Simulation summary

Formula & Space group & Case & Method & Quasiparticle weight Z at the Fermi level by G0W0 from PBEsol & Narrowing of the bands at the Fermi level by G0W0 from PBEsol [%] & Occupied bandwidth by G0W0 from PBEsol [eV] \\
\hline
Ta$_{2}$O$_{3}$N & Pn$\bar{3}$m, No. 224 & start: PBEsol & G₀W₀@PBEsol & 0.59 & 10 & 0.78 \\